Compound  Space group  Case  Method  Remark  Isotropic part of the ⁷⁵As hyperfine interaction [MHz]  ⁷⁵As anisotropic hyperfine constant b (A∥ = a + 2b) [MHz]
zinc-blende GaAs  F-43m  vacancy of As, charge +2, spin 1/2, about C3v symmetry, nucleus: As with 4 Ga at 2.45 to 2.46 Å, 6.02 Å from the atom with the most spin, mean of 3 alike  HSE  this charge is never the stable one; the isotropic part lacks core polarization; in a test radical the isotropic part was over 25% off the all-electron value  9.22  2.76